We ran DFT-r2SCAN on Ge incorporated in Si(001) at ε = +0.2% under I exposure with Δμ(I) = −0.45 eV and found that its excess surface free energy per unit area is 0.793 J/m², its clearing chemical potential is -1.12 eV, its absolute chemical potential offset from the nearest phase boundary is 0.55 eV and its ΔE (segregation) is -0.0246 eV.
We ran VASP (PBE) on Ge incorporated in Si(001) at ε = −1.5% under H exposure with Δμ(H) = −0.08 eV and found that its excess surface free energy per unit area is 0.306 J/m², its clearing chemical potential is -0.934 eV, its mean surface stress is 0.377 N/m, its absolute chemical potential offset from the nearest phase boundary is 0.020 eV and its ΔE (segregation) is -0.0263 eV.